Calculated properties

formula & symmetry & functional & result \\
\hline
Y4GaGeTe2 & P2/m, No. 10 & r2SCAN+rVV10 & N_4d(EF) of Y in states/(eV·Y atom) 0.57; N_4s(EF) of Ga in states/(eV·Ga atom) 0.002; N_4p(EF) of Ga in states/(eV·Ga atom) 1.08; N_4s(EF) of Ge in states/(eV·Ge atom) 0.002; N_4p(EF) of Ge in states/(eV·Ge atom) 0.47; N_5s(EF) of Te in states/(eV·Te atom) 0.005 \\
DyMnSn2 & Pbam, No. 55 & r2SCAN & heat of formation -0.50 eV/atom \\
Rb3TeBr & Pnma, No. 62 & r2SCAN+rVV10 & mean atoms-in-molecules (AIM) charge on Rb 0.78 e; mean atoms-in-molecules (AIM) charge on Te -1.51 e; mean atoms-in-molecules (AIM) charge on Br -0.84 e \\
MnFeCl4 & C2/m, No. 12 & r2SCAN+U+rVV10 & shear modulus G 7.5 GPa; Young's modulus E 20.4 GPa; Poisson coefficient 0.36; ρ_calc 3.15 g/cc; incompressibility K 21.6 GPa; universal anisotropy index (5G_V/GR + KV/KR − 6) 15 \\